Crystal; Space group; Functional; Remark; Migration barrier for interstitial Cu along the easiest path, by HSE06 [eV]
NiMnO3; #12; HSE06 (on a learned potential's structures, which DFT didn't relax again where its forces were small, with any size correction from that potential's own relaxations, and in HSE06's lattice); here with no correction for the supercell's size; 0.53